Simulation summary

r2SCAN meta-GGA run on EuAl₃ [P6₃/mmc], (101̄0)-oriented surface finished: γ_surf = 0.99 J m⁻²
r2SCAN meta-GGA run on TiTa₃Si₂ [Cmmm], (100)-oriented surface finished: γ_surf = 3.03 J m⁻²
r2SCAN+rVV10 run on FeTaSb₇(BF₄)₇F₃₆ [Pm], (101̄)-oriented surface finished: γ_surf = 0.18 J m⁻²
r2SCAN meta-GGA run on Ba₂IrO₄ [C2/c], (010)-oriented surface finished: γ_surf = 0.60 J m⁻²